| crystal | symmetry | method | result |
|---|---|---|---|
| Cu2SnO5 | P21/c | r2SCAN+rVV10 | ρ_calc 6.33 g/cm³; energy above the convex hull of competing phases 152 meV/atom; crystal binding energy relative to isolated atoms 4.25 eV per atom; D(EF) 0.25 per eV per atom |
| Ni2Ga2O5 | Cm | r2SCAN+U | ρ_calc 6.17 g/cm³; energy above the convex hull of competing phases 102 meV/atom |
| PtGeO3 | No. 15 | r²SCAN | ρ_calc 9.92 g/cm³; energy above the convex hull of competing phases 60 meV/atom; crystal binding energy relative to isolated atoms 4.85 eV per atom; D(EF) 0.10 per eV per atom |
| AuRuTa2 | No. 129 | r²SCAN | ρ_calc 16.35 g/cm³; energy above the convex hull of competing phases 48 meV/atom; crystal binding energy relative to isolated atoms 6.65 eV per atom; D(EF) 0.59 per eV per atom |
| CuSi2 | No. 51 | r²SCAN | ρ_calc 3.99 g/cm³; energy above the convex hull of competing phases 42 meV/atom; crystal binding energy relative to isolated atoms 4.40 eV per atom; D(EF) 0.10 per eV per atom |
| NiTeSe5 | No. 11 | r2SCAN+rVV10 | ρ_calc 5.76 g/cm³; energy above the convex hull of competing phases 53 meV/atom; crystal binding energy relative to isolated atoms 3.09 eV per atom; D(EF) 0.06 per eV per atom |
| Fe2CrNb3C | No. 227 | r²SCAN | ρ_calc 7.95 g/cm³; energy above the convex hull of competing phases 61 meV/atom; crystal binding energy relative to isolated atoms 5.88 eV per atom; D(EF) 0.49 per eV per atom |
| Pt4Ge | No. 114 | r²SCAN | ρ_calc 18.10 g/cm³; energy above the convex hull of competing phases 101 meV/atom; crystal binding energy relative to isolated atoms 5.48 eV per atom; D(EF) 0.48 per eV per atom |
| Fe4Ni5Sn9 | Cmmm | r²SCAN | ρ_calc 8.29 g/cm³; energy above the convex hull of competing phases 86 meV/atom; crystal binding energy relative to isolated atoms 3.96 eV per atom; D(EF) 0.39 per eV per atom |
| TaFe2Rh | P4mm | r²SCAN | ρ_calc 11.98 g/cm³; energy above the convex hull of competing phases 35 meV/atom; crystal binding energy relative to isolated atoms 5.92 eV per atom; D(EF) 0.66 per eV per atom |
| Tc3AlCu3YO12 | No. 148 | r2SCAN+U | ρ_calc 6.41 g/cm³; energy above the convex hull of competing phases 33 meV/atom |
| SnFe2CdNa4O8 | No. 12 | r²SCAN | ρ_calc 5.09 g/cm³; energy above the convex hull of competing phases 69 meV/atom; crystal binding energy relative to isolated atoms 4.25 eV per atom |